DFT results

Task: estimate the RPBE//rev-vdW-DF2 result for the NH2NH/Ir(211) adsorption system (remark: the same calculation in rev-vdW-DF2 missed its lab check).
Answer: formation energy (against NH3(g) and H2(g)) 1.05 eV

Task: estimate the RPBE//rev-vdW-DF2 result for the Al(C2H5)(acetylacetonato) adsorbate on Al/Rh-terminated RhAl(110) (acac: acetylacetonate) (remark: the same calculation in rev-vdW-DF2 missed its lab check).
Answer: formation energy (against Al(s), CH4(g), H2O(g) and H2(g)) 6.15 eV

Task: estimate the rev-vdW-DF2 result for AlCl2 adsorbed on W(110) (remark: this method missed its lab check; a pose with a barely broken bond is lower; some starts fell apart, so it may be short-lived).
Answer: formation energy (against Al(s), HCl(g) and H2(g)) -3.80 eV

Q: What does optB88-vdW//rev-vdW-DF2 give for CCHCHCCHC on I-precovered Rh(111) (3.0 I/nm²) (1.01 nm² cell) (remark: the same calculation in rev-vdW-DF2 missed its lab check on clean surfaces)?
A: The formation energy (against CH4(g) and H2(g)) is 6.73 eV and the change in adsorption energy from the clean surface (positive if weaker) is 0.36 eV.

Q: What does HSE06 give for O_i in a-In2O3 (at a site where it rests at charge 0 as a peroxide ion, with O bonded to In at 2.13 Å, and O bonded to In at 2.11 Å, In at 2.17 Å, Fermi level at the conduction band minimum, against ½O2) (remark: a learned potential made the glass; not checked against measurements, and a related check on crystals missed; a single hole may be bound too weakly; one site in one model; includes a lasting rearrangement of the glass)?
A: The formation energy (charge -1) is 0.75 eV.

Task: estimate the rev-vdW-DF2 result for atomic H adsorbed on Al-terminated θ-CuAl2(001) precovered with 6.8 CH3 per nm² (1.46 nm² cell) (remark: this method missed its lab check on clean surfaces; the surface itself rearranges).
Answer: formation energy (against H2(g)) -0.14 eV and change in adsorption energy from the clean surface (positive if weaker) -0.05 eV

Q: What does r2SCAN+rVV10//rev-vdW-DF2 give for atomic Si adsorbed on Si-terminated tetragonal MoSi2(112) precovered with 12.1 O per nm² (1.24 nm² cell) (remark: the same calculation in rev-vdW-DF2 missed its lab check on clean surfaces; the surface itself rearranges; the layer rearranges into a higher form than its reference, and a lower one may exist; the layer has a lower arrangement that the search missed; may include a further rebuilding of the surface)?
A: The formation energy (against SiH4(g) and H2(g)) is 0.73 eV and the change in adsorption energy from the clean surface (positive if weaker) is 0.80 eV.

Task: estimate the r2SCAN+rVV10//rev-vdW-DF2 result for tmm adsorbed on N-terminated ε-TaN(10-11) (tmm: trimethylenemethane) (remark: the same calculation in rev-vdW-DF2 missed its lab check).
Answer: formation energy (against CH4(g) and H2(g)) 2.01 eV

Q: What does r2SCAN give for F_i in a-Ga-Zn-O (Ga:Zn = 2:1) (at a site where it rests at charge -1 as a fluoride ion, with F bonded to Zn at 2.04 Å, Zn at 2.09 Å, Zn at 2.27 Å, Zn at 2.39 Å, Fermi level at the conduction band minimum, against ½F2) (remark: a learned potential made the glass; not checked against measurements; one site in one model)?
A: The formation energy (charge -1) is -3.74 eV.

Q: What does HSE06 give for N on O's site in amorphous In-Ga-Zn oxide (In:Ga:Zn = 3:1:2) (at an O site originally bonded to In at 2.07 Å, In at 2.13 Å, In at 2.15 Å, Fermi level at the conduction band minimum, against ½N2 and ½O2) (remark: a learned potential made the glass; not checked against measurements, and a related check on crystals missed; one site in one model)?
A: The formation energy (charge -1) is 4.97 eV.

Task: estimate the r2SCAN+rVV10//rev-vdW-DF2 result for the BHOH/Mo(110) adsorption system (remark: the same calculation in rev-vdW-DF2 missed its lab check).
Answer: formation energy (against BH3(g), H2O(g) and H2(g)) -3.11 eV

Q: What does HSE06 (relaxed in HSE06) give for one added water molecule (whole or as two hydroxyls) in amorphous In-Zn oxide (In:Zn = 1:3) (at a site beside a void where it rests at charge 0 as two hydroxyls, with O bonded to Zn at 2.05 Å, Zn at 2.10 Å, In at 2.15 Å, and O bonded to Zn at 2.04 Å, Zn at 2.08 Å, Zn at 2.10 Å, Fermi level at the conduction band minimum, against water vapour) (remark: a learned potential made the glass; not checked against measurements, and a related check on crystals missed; without dispersion; one site in one model)?
A: The formation energy (charge 0) is -0.59 eV.

Q: What does RPBE//rev-vdW-DF2 give for adsorbed SiBrI2 on Si-terminated Mo3Si(110) (remark: the same calculation in rev-vdW-DF2 missed its lab check)?
A: The formation energy (against HBr(g), SiH4(g), HI(g) and H2(g)) is -2.93 eV.

Q: What does r2SCAN+rVV10//rev-vdW-DF2 give for CH2C(C)C(C)CH2 adsorbed on Ru(0001) (remark: the same calculation in rev-vdW-DF2 missed its lab check)?
A: The formation energy (against CH4(g) and H2(g)) is 5.85 eV.

Task: estimate the HISS result for interstitial O atom in the vicinity of the a-HfO2/a-InGaZnO4 interface (1.4 Å into the amorphous InGaZnO4 from interface 1, bonded to 1 O at charge +2, bonded to 1 Ga + 3 Zn at charge -2, Fermi level at the VBM of amorphous InGaZnO4, against O2 molecules) (remark: one site in one model; not checked against measurements).
Answer: formation energy (charge +1) -0.98 eV

Q: What does HISS give for amorphous indium gallium zinc oxide (In:Ga:Zn = 2:1:1 in atomic ratio) with interstitial chlorine (at a site where it rests at charge -1 as a chloride ion, with Cl bonded to Zn at 2.34 Å, Zn at 2.37 Å, Ga at 2.69 Å, Fermi level at the conduction band minimum, against ½Cl2) (remark: a learned potential made the glass; not checked against measurements; one site in one model)?
A: The formation energy (charge -1) is -0.90 eV.

Q: What does RPBE//rev-vdW-DF2 give for surface-bound SiHCl2 on IrSi (011) in the b < a < c axis setting, Si-terminated (remark: the same calculation in rev-vdW-DF2 missed its lab check; some starts fell apart, so it may be short-lived)?
A: The formation energy (against HCl(g), SiH4(g) and H2(g)) is -2.30 eV.

Task: estimate the HISS result for O_i in a-InGaZnO4 (at a site where it rests at charge 0 as a peroxide ion, with O bonded to Zn at 1.95 Å, Zn at 2.06 Å, and O bonded to Ga at 1.90 Å, In at 2.32 Å, Fermi level at the conduction band minimum, against ½O2) (remark: a learned potential made the glass; not checked against measurements, and a related check on crystals missed; one site in one model).
Answer: formation energy (charge 0) 0.62 eV and formation energy (charge -2) -1.59 eV

Task: estimate the rev-vdW-DF2 result for iPr-amd adsorbed on Si-terminated NiSi2(111) (iPr-amd: N,N'-diisopropylacetamidinate) (remark: this method missed its lab check).
Answer: formation energy (against CH4(g), NH3(g) and H2(g)) 5.38 eV

Task: estimate the DD-PBE0 result for fluorine substituting for oxygen in amorphous indium gallium zinc oxide (In:Ga:Zn = 1:2:1) (at an O site originally bonded to Ga at 1.82 Å, Ga at 1.90 Å, In at 2.20 Å, Fermi level at the conduction band minimum, against ½F2 and ½O2) (remark: a learned potential made the glass; not checked against measurements; one site in one model).
Answer: formation energy (charge +1) -0.27 eV

Task: estimate the RPBE//rev-vdW-DF2 result for a SiH2N(CH3)2 surface species on ScSi(010) with Sc and Si in the topmost layer (axis lengths c < a < b) (remark: the same calculation in rev-vdW-DF2 missed its lab check; the program warned about an electronic state).
Answer: formation energy (against CH4(g), NH3(g), SiH4(g) and H2(g)) 1.46 eV

Q: What does r2SCAN+rVV10//rev-vdW-DF2 give for atomic Si adsorbed on Co/Si-terminated CoSi(100) precovered with 16.2 Si per nm² (1.17 nm² cell) (remark: the same calculation in rev-vdW-DF2 missed its lab check on clean surfaces; the surface itself rearranges; the layer rearranges into a lower form than its reference; the layer is metastable; the slab's lower magnetic state isn't used)?
A: The formation energy (against SiH4(g) and H2(g)) is -0.62 eV and the change in adsorption energy from the clean surface (positive if weaker) is -0.36 eV.

Task: estimate the optB88-vdW//rev-vdW-DF2 result for Si-terminated HfSi(210) (lattice constants b < c < a) with adsorbed SiH2SiH2 (remark: the same calculation in rev-vdW-DF2 missed its lab check).
Answer: formation energy (against SiH4(g) and H2(g)) -1.48 eV

Task: estimate the r2SCAN+rVV10//rev-vdW-DF2 result for Rh(CH3NC(CH2)NCH3)(CO)2 adsorbed on Si-terminated MnP-type RhSi(011) (axes b < a < c) (remark: the same calculation in rev-vdW-DF2 missed its lab check).
Answer: formation energy (against Rh(s), CH4(g), NH3(g), H2O(g) and H2(g)) 6.85 eV